Simulation summary

CeNiAl4 (#63), (001) face, half a layer of Al termination above Al and CeNiAl | r2SCAN | magnetization integrated within the sphere around each topmost Ce atom 0.94 μ_B
Sr2Ir(OH)8 (#14), (010) face, H termination above O | r2SCAN | magnetization integrated within the sphere around each topmost Ir atom 0.50 μ_B
Ca2Co6P5 (#139), (103) face, half a layer of Co termination above half a layer of P, P, half a layer of Co and P | r2SCAN | magnetization integrated within the sphere around each topmost Co atom 1.45 μ_B
Sc2Co3Ir (R-3m), (10-11) surface, ending in half a plane of Co over Sc | r2SCAN | magnetization integrated within the sphere around each topmost Co atom 2.01 μ_B
Fe3B4 (#71), (112) face, B termination above FeB | r2SCAN | magnetization integrated within the sphere around each topmost Fe atom 2.40 μ_B
VWO4 (#65), (010) face, O termination above VWO2 | r2SCAN | magnetization integrated within the sphere around each topmost V atom 1.51 μ_B
CuMoF6 (P-1), (010) surface, ending in F over F and F | r2SCAN+U | magnetization integrated within the sphere around each topmost Cu atom 0.73 μ_B | magnetization integrated within the sphere around each topmost Mo atom 0.98 μ_B
ZnFeIrO6 (#163), (0001) face, half a layer of Zn termination above 3 O | r2SCAN | magnetization integrated within the sphere around each topmost Fe atom 2.04 μ_B | magnetization integrated within the sphere around each topmost Ir atom 0.77 μ_B
KBaFeO3 (#64), (010) face, K termination above O | r2SCAN+U | magnetization integrated within the sphere around each topmost Fe atom 3.61 μ_B
ScMnFe (#74), (011) face, half a layer of Fe termination above Sc | r2SCAN | magnetization integrated within the sphere around each topmost Fe atom 2.75 μ_B
C4H14MnN8O6 (P-1), (121) surface, ending in H over H, O, H and CHNO2 | r2SCAN+rVV10 | magnetization integrated within the sphere around each topmost Mn atom 4.15 μ_B
Fe2Ni (#63), (001) face, Fe2Ni termination above Fe2Ni | r2SCAN | magnetization integrated within the sphere around each topmost Fe atom 3.13 μ_B | magnetization integrated within the sphere around each topmost Ni atom 0.88 μ_B
GdB12 (#225), (110) face, half a layer of GdB2 termination above 5 B | r2SCAN | magnetization integrated within the sphere around each topmost Gd atom 6.94 μ_B
PrMn2Si2 (#139), (101) face, half a layer of Pr termination above Mn | r2SCAN (remark: 4f moments left out) | magnetization integrated within the sphere around each topmost Mn atom 3.71 μ_B
Cr5Ge3 (#140), (100) face, Cr termination above Ge | r2SCAN | magnetization integrated within the sphere around each topmost Cr atom 3.42 μ_B
NaV3(PO4)3 (Ima2), (100) surface, ending in half a plane of O over half a plane of NaPO2, half a plane of O and VO2 | r2SCAN | magnetization integrated within the sphere around each topmost V atom 1.57 μ_B